1. C12H9BrCl2N2O4 (space group P-1): hybrid DFT (HSE06) computed least direct gap 4.08 eV, computed band gap with spin-orbit coupling 4.08 eV
2. C2H2N4O3 (space group P21/c): hybrid DFT (HSE06) computed least direct gap 3.27 eV, computed band gap with spin-orbit coupling 3.26 eV
3. Mn3KCs2Cl9 (space group R3m, No. 160): hybrid DFT (HSE06) computed least direct gap 5.30 eV
4. MgHgTe2 (space group P-4m2): hybrid DFT (HSE06) computed least direct gap 1.41 eV, computed band gap with spin-orbit coupling 1.13 eV, computed least direct gap with spin-orbit coupling 1.13 eV
5. K2RbBN2 (space group I4/mmm, No. 139): DFT (r2SCAN) computed least direct gap 1.94 eV
6. antiperovskite BiCa3N: hybrid DFT (HSE06) computed least direct gap 1.05 eV, computed band gap with spin-orbit coupling 0.63 eV, computed least direct gap with spin-orbit coupling 0.63 eV
7. ordered Zr0.5Ti0.5Se2 (space group C2/m, No. 12): hybrid DFT (HSE06) computed least direct gap 0.46 eV, computed band gap with spin-orbit coupling 0.27 eV, computed least direct gap with spin-orbit coupling 0.29 eV
8. ZnCaF4 (space group Cmc21, No. 36): hybrid DFT (HSE06) computed least direct gap 7.18 eV, computed band gap with spin-orbit coupling 6.87 eV
9. dibarium silicide (space group Pnma, No. 62): DFT (r2SCAN) computed least direct gap 0.16 eV
10. C14H14N2O2S (space group P-1, No. 2): hybrid DFT (HSE06) computed least direct gap 3.46 eV, computed band gap with spin-orbit coupling 3.45 eV
11. Cs2IF (space group P4/nmm, No. 129): hybrid DFT (HSE06) computed least direct gap 5.16 eV, computed band gap with spin-orbit coupling 4.83 eV, computed least direct gap with spin-orbit coupling 4.83 eV
12. C19H11BrN2O3 (space group P-1, No. 2): hybrid DFT (HSE06) computed least direct gap 3.08 eV, computed band gap with spin-orbit coupling 3.06 eV
13. SO3 (space group P21/c): GW (G0W0@r²SCAN) computed least direct gap 9.58 eV, quasiparticle weight at valence top 0.81, quasiparticle weight at conduction bottom 0.85
14. VNaCs2Br6 (space group Fm-3m, No. 225): hybrid DFT (HSE06) computed least direct gap 2.66 eV
15. cubic dicalcium stannide (space group Fm-3m, No. 225): hybrid DFT (HSE06) computed least direct gap 1.21 eV, computed band gap with spin-orbit coupling 0.93 eV, computed least direct gap with spin-orbit coupling 1.11 eV [observed: Ca2Sn (PbCl2 type, Pnma): band gap = 0.9 eV; Ca2Sn (Pnma): band gap = 0.9 eV (298 K)]
16. AcLa2K3S6 (space group C2/m, No. 12): hybrid DFT (HSE06) computed least direct gap 3.70 eV, computed band gap with spin-orbit coupling 3.51 eV, computed least direct gap with spin-orbit coupling 3.66 eV
17. C4H12Br4CuN2 (space group C2/c, No. 15): hybrid DFT (HSE06) computed least direct gap 2.09 eV
18. K2ZnCr2O8·2H2O (space group C2/c): hybrid DFT (HSE06) computed least direct gap 4.24 eV, computed band gap with spin-orbit coupling 4.16 eV
19. GaYBa2S5 (space group P-1, No. 2): hybrid DFT (HSE06) computed least direct gap 3.25 eV, computed band gap with spin-orbit coupling 2.97 eV
20. PdCaF5 (space group C2/c, No. 15): hybrid DFT (HSE06) computed least direct gap 3.00 eV
21. YCaTlCl6 (space group P-31c, No. 163): hybrid DFT (HSE06) computed least direct gap 5.53 eV, computed band gap with spin-orbit coupling 5.06 eV, computed least direct gap with spin-orbit coupling 5.08 eV
22. Rb3Ac3NpSe8 (space group R-3m): hybrid DFT (HSE06) computed least direct gap 2.58 eV
23. SrFeGe (space group P4/nmm): hybrid DFT (HSE06) computed least direct gap 0.44 eV
24. H6Si2O (space group P212121, No. 19): hybrid DFT (HSE06) computed least direct gap 6.76 eV, computed band gap with spin-orbit coupling 6.62 eV